[r²SCAN+U+rVV10] FeSrKBr₅ [C2/c, No. 15]: formation energy = -1.7 eV/atom
[r²SCAN] ThYbSi₂O₇ [C2, No. 5]: formation energy = -3.4 eV/atom